Calculated properties

When melt-quenched SiO$_{2}$ thin film on bcc Mo(211) (layer of 39 atoms per nm², mean of 2 samples, 146 Å² surface cell) is calculated with r²SCAN (remark: a learned potential made the layer), the average Mo–O bond length between deposited atoms and the substrate is 2.16 angstrom and the average Mo–Si bond length between deposited atoms and the substrate is 2.75 angstrom.